First-principles data

formula, space group, system, functional, remark, result
NbCa2O4, #139, -, SCAN+rVV10, -, electronic DOS in a window of about ±0.2 eV centered on the Fermi energy 0.392 states/eV per atom
In4NP2As, #8, -, GFN1-xTB (tight binding), -, bulk modulus B_0 62 GPa
Hg4SSe3, #160, -, DFT-r2SCAN, -, lowest zone-center optical phonon frequency (negative if imaginary) 17.16 1/cm
Si2CN4, #41, -, DFT-PBEsol, without LO-TO splitting, ω_max(Γ) 2307 1/cm
Al2ZnCa, #166, -, PET-OMAD-S (machine-learned potential), -, volume per atom 22 Å³ per atom
W3Ti2Ta, #123, -, SCAN, -, computed energy gap 0.0 eV
Pb2HfSe4, I4/mmm, -, DFT-r2SCAN, doubtful, conduction-band effective mass 0.25 m_0
TiSTe, #187, fixed MoSTe cell, HSE06+D3(BJ), -, computed energy gap 0.0 eV
Ru4Mo3V, #187, -, DFT-HSE06, doubtful, Voigt–Reuss–Hill shear modulus 113.9 GPa; VRH-averaged elastic modulus E 303.0 GPa; elastic stiffness c11 456.3 GPa; elastic stiffness c12 252.1 GPa; elastic stiffness c13 172.8 GPa; elastic stiffness c33 567.4 GPa
IrCsTe2, #194, -, B3LYP, -, computed lowest direct band-gap energy E_dir 1.978 eV
Zn2Ag2LaBa, #164, -, DFT-r2SCAN, -, "electronic DOS in a window of about ±0.2 eV centered on the Fermi energy 0.702 states/eV per atom; Drude plasma energy ħω_p averaged over directions 4.089 eV; ab-plane unscreened plasma frequency 4.717 eV; Drude ħω_p (c-axis component) 2.378 eV; directionally averaged resistivity–mean free path product 16.88 10⁻¹⁶ Ω m²; bulk resistivity × MFP, basal plane 13.00 10⁻¹⁶ Ω m²"
Si2CGe, #42, uniaxial [001] strain of -0.8%, DFT-r2SCAN, -, volume per atom 16 Å³ per atom
anti-CdI2-type Ti2O, -, [11-20]–[1-100] shear strain: +1.5%, DFT-r2SCAN, -, mean NN distance 2.127 angstrom; shortest O nearest-neighbour distance 2.127 angstrom; longest O–X distance (X = first-shell neighbor) 2.152 angstrom
PdPt5, #65, -, MACE-MPA-0 (machine-learned potential), -, Voigt–Reuss–Hill shear modulus 54.68 GPa; VRH-averaged elastic modulus E 152.2 GPa; isotropic Poisson ratio (VRH) 0.392; polycrystalline longitudinal elastic wave velocity v_l 4.005 km s⁻¹; isotropic aggregate V_S 1.688 km s⁻¹; elastic-constant Debye temperature T_D 227.4 K
Mg2SrPAs, #156, -, DFT-PBEsol, -, volume per atom 24 Å³ per atom
V3Se, #223, fixed Nb3Se cell, PET-OMat-S (machine-learned potential), -, lowest zone-center optical phonon frequency (negative if imaginary) -87.55 1/cm